{"formula": "tetragonal CdNiOS", "sg": "P4/nmm, No. 129", "xc": "r2SCAN", "average volume per atom [Å³ per atom]": 15.4}
{"formula": "hexagonal TiWAlC", "sg": "P-6m2, No. 187", "case": "-1% axial strain in the [1-100] direction", "xc": "r2SCAN", "⟨ε_⊥⟩ [%]": 0.243}
{"formula": "CuB2GeO6", "sg": "R-3", "xc": "MACE-MPA-0 (machine-learned potential)", "C11 [GPa]": 322.5, "C12 [GPa]": 141.5, "C13 [GPa]": 74.21, "C33 [GPa]": 223.6, "C44 [GPa]": -3.80}
{"formula": "monoclinic HfRe2S3Se2Te", "sg": "Cm, No. 8", "xc": "r2SCAN+rVV10", "distance from rhenium to the closest atom in its first coordination shell [Å]": 2.355, "longest Re bond length in the first coordination shell [Å]": 2.678}
{"formula": "Pb2HgSnS4", "sg": "R-3m", "xc": "evGW@r2SCAN", "theoretical bandgap energy [eV]": 0.64}
{"formula": "Cu3Au-type Pt3Sn", "case": "+1.8% shear deformation between [110] and [001]", "xc": "PBEsol", "near-Fermi-level density of states (DOS, window half-width ≈ 0.2 eV) [states/eV per atom]": 0.306, "⟨v_F⟩ [10⁵ m/s]": 3.044, "strain energy E_s [meV/atom]": 1.142, "shear stress [GPa]": 1.397}
{"formula": "monoclinic In2GaP2As", "sg": "Cm, No. 8", "xc": "PET-MAD-S 1.6 (machine-learned potential)", "K_0 [GPa]": 65}
{"formula": "Rb2Ga2PbSn", "sg": "P4mm", "xc": "HSE06", "remark": "doubtful", "near-Fermi-level density of states (DOS, window half-width ≈ 0.2 eV) [states/eV per atom]": 0.214}
{"formula": "orthorhombic LuTiNO2", "sg": "Imma, No. 74", "xc": "r2SCAN", "energy at which optical absorption first reaches 10 per micrometre [eV]": 1.957, "power reflection coefficient at 589 nm [%]": 30.30, "n at 589 nm": 3.287, "589 nm extinction coefficient": 0.698, "n at 193 nm": 2.399, "193 nm extinction coefficient": 1.276}
{"formula": "MgMnF6", "sg": "Fm-3m", "case": "spins parallel", "xc": "PBEsol", "lattice parameter a [Å]": 7.568, "calculated density [g/cm³]": 2.961, "average distance from each atom to its closest neighbor [Å]": 1.823, "experimental value": "MgMnF6 (LiSbF6 type, R-3): density 3.39 g/cm³ (X-ray density)"}
{"formula": "triclinic C16H30Si2", "sg": "P-1, No. 2", "case": "at a pressure of 1.5 GPa", "xc": "PBEsol", "orientationally averaged effective hole mass (harmonic average) [m₀]": 2.662}
{"formula": "cubic KNbO3", "sg": "Pm-3m, No. 221", "case": "-0.5% axial strain in the [001] direction", "xc": "HSE06", "theoretical bandgap energy [eV]": 2.84}
{"formula": "Zr4MoN4", "sg": "I4/m", "xc": "SCAN", "enthalpy of formation [eV per atom]": -1.63}
{"formula": "1T-SiTe2", "sg": "P-3m1", "case": "+2.4% uniaxial strain along [1-100]", "xc": "r2SCAN+D4", "near-Fermi-level density of states (DOS, window half-width ≈ 0.2 eV) [states/eV per atom]": 0.399, "⟨v_F⟩ [10⁵ m/s]": 4.993, "strain energy E_s [meV/atom]": 2.584, "longitudinal stress in uniaxial tension (+) or compression (−) [GPa]": 1.330}
{"formula": "cubic Kr", "sg": "Fm-3m, No. 225", "case": "at a pressure of 3 GPa", "xc": "r2SCAN+D4", "average volume per atom [Å³ per atom]": 33.7}
{"formula": "orthorhombic HgPb2ZnSeTe3", "sg": "Pmm2, No. 25", "xc": "HSE06", "theoretical bandgap energy [eV]": 0.71}
{"formula": "tetragonal VMn2Ge", "sg": "P4/mmm, No. 123", "case": "(100) biaxial strain, ε_∥ = +2.4%, ε_⊥ = 0", "xc": "OFR2", "remark": "doubtful", "near-Fermi-level density of states (DOS, window half-width ≈ 0.2 eV) [states/eV per atom]": 0.549, "⟨v_F⟩ [10⁵ m/s]": 2.514, "electron spin polarization in an energy window around E_F [%]": -87.69, "highest spin moment of any atom [Bohr magnetons]": 0.958, "strain energy E_s [meV/atom]": 19.22, "mean in-plane stress (negative in compression) [GPa]": 11.27}
{"formula": "orthorhombic ZnCoO2", "sg": "Pmmm, No. 47", "xc": "PBEsol+U", "net spin moment [μB per atom]": 0.00}
{"formula": "monoclinic Cs3KAg2P2", "sg": "Pm, No. 6", "xc": "PET-MAD-S 1.6+D3(BJ) (machine-learned potential)", "lowest optical phonon frequency at Γ (imaginary shown as negative) [cm-1]": 50.80}
{"formula": "tetragonal TaAs", "sg": "I41md, No. 109", "case": "-1% axial strain in the [100] direction", "xc": "HSE06", "theoretical bandgap energy [eV]": 0.00}
{"formula": "hexagonal ScMn5", "sg": "P6/mmm, No. 191", "case": "cell parameters taken from ScCo5", "xc": "r2SCAN", "net spin moment [μB per atom]": 0.84}
{"formula": "tetragonal In4BiS3", "sg": "I4/mmm, No. 139", "case": "at a pressure of 1.5 GPa", "xc": "HSE06", "near-Fermi-level density of states (DOS, window half-width ≈ 0.2 eV) [states/eV per atom]": 0.303}
{"formula": "triclinic Al2TaNbO8", "sg": "P-1, No. 2", "xc": "PBEsol", "enthalpy of formation [eV per atom]": -2.98}
{"formula": "orthorhombic Ni7LiCu4", "sg": "Pmm2, No. 25", "xc": "HSE06", "near-Fermi-level density of states (DOS, window half-width ≈ 0.4 eV) [states/eV per atom]": 0.304, "electron spin polarization in an energy window around E_F [%]": -26.47, "highest spin moment of any atom [Bohr magnetons]": 0.873}